Simulation summary

According to r2SCAN+rVV10, Sn single atom on pristine 2D hexagonal bilayer SiO$_2$, free-standing (at the transition state for passing through) has a magnitude of z relative to the sheet midplane of 1.75 Å, a Q$_B$(Sn) of 0.20 e, a μ_Sn (Hirshfeld) of 1.23 Bohr magnetons, a total spin moment M$_{tot}$ of 2 Bohr magnetons, a minimum Sn–O distance of 2.56 Å and a minimum Sn–Si distance of 3.07 Å.

According to r2SCAN+rVV10, one Ga atom on free-standing graphene with a divacancy (at the transition state for passing through) has a magnitude of z relative to the sheet midplane of 1.85 Å, a Q$_B$(Ga) of 0.62 e, a μ_Ga (Hirshfeld) of 0.12 Bohr magnetons, a total spin moment M$_{tot}$ of 1 Bohr magnetons, a minimum Ga–C distance of 2.20 Å and a deformation energy, E$_{def}$, of the 2D sheet of 0.66 eV.

According to r2SCAN+rVV10, one Mo atom on free-standing pristine monolayer 1T-PtSe2 (at its deepest site) has a magnitude of z relative to the sheet midplane of 0.42 Å, a Q$_B$(Mo) of 1.27 e, a μ_Mo (Hirshfeld) of 1.41 Bohr magnetons, a total spin moment M$_{tot}$ of 2 Bohr magnetons, a minimum Mo–Se distance of 2.40 Å and a minimum Mo–Pt distance of 2.54 Å.

At the r2SCAN+rVV10 level, one Pd adatom on freestanding perfect h-BN monolayer with the in-plane lattice expanded by 4% biaxially (at the transition state for passing through) shows a magnitude of z relative to the sheet midplane of 0.01 Å, a Q$_B$(Pd) of -0.05 e, a μ_Pd (Hirshfeld) of 0.00 Bohr magnetons, a total spin moment M$_{tot}$ of 0 Bohr magnetons, a minimum Pd–B distance of 1.91 Å and a minimum Pd–N distance of 1.99 Å.

According to r2SCAN+rVV10, lone Mn atom on a substrate-free pristine 1T-PtSe$_2$ single layer (at the transition state for passing through) has a magnitude of z relative to the sheet midplane of 0.13 Å, a Q$_B$(Mn) of 1.09 e, a minimum Mn–Se distance of 2.39 Å, a minimum Mn–Pt distance of 2.48 Å and a deformation energy, E$_{def}$, of the 2D sheet of 4.64 eV.

At the r2SCAN+rVV10 level, single gold adatom on suspended monolayer MoTe$_2$ (1H polytype) without defects (at the transition state for passing through) shows a magnitude of z relative to the sheet midplane of 2.22 Å, a Q$_B$(Au) of -0.39 e, a μ_Au (Hirshfeld) of 0.10 Bohr magnetons, a total spin moment M$_{tot}$ of 1 Bohr magnetons, a minimum Au–Te distance of 2.52 Å and a minimum Au–Mo distance of 2.77 Å.

At the r2SCAN+rVV10 level, one aluminum atom on a free-standing graphene sheet with a 21.8° tilt boundary of 5- and 7-membered carbon rings (at the transition state for passing through) shows a magnitude of z relative to the sheet midplane of 0.02 Å, a Q$_B$(Al) of 2.43 e, a μ_Al (Hirshfeld) of 0.00 Bohr magnetons, a total spin moment M$_{tot}$ of 0 Bohr magnetons, a minimum Al–C distance of 1.76 Å and a deformation energy, E$_{def}$, of the 2D sheet of 7.33 eV.

According to r2SCAN+rVV10, single rhenium adatom on suspended monolayer MoTe$_2$ (1H polytype) without defects (at its deepest site) has a magnitude of z relative to the sheet midplane of 0.00 Å, a Q$_B$(Re) of 0.05 e, a μ_Re (Hirshfeld) of 0.32 Bohr magnetons, a total spin moment M$_{tot}$ of 1 Bohr magnetons, a minimum Re–Mo distance of 2.59 Å and a minimum Re–Te distance of 2.68 Å.